Calculated properties

monoclinic Na2In2GeSe6 (space group Cc) by MS2 => ΔH_f -0.72 eV atom⁻¹
chalcopyrite MnGeAs2 by revTPSS => cell parameter a 5.786 Å, cell length c 10.980 Å